Computed values

polar orthorhombic (Pca21) Hf0.5Zr0.5O2 with Ga on 3.12% of the cation sites, Sc on 3.12% of the cation sites and compensating vacancies on 1.56% of the O sites, stress-free, one quasi-random Hf15Zr15GaScO63 cell by r²SCAN+rVV10 -> Z*(Ga), mean 3.42 e, Z*(Hf), mean 5.22 e, Z*(Zr), mean 5.30 e, Z*(Sc), mean 4.00 e, Z*(O), mean -2.62 e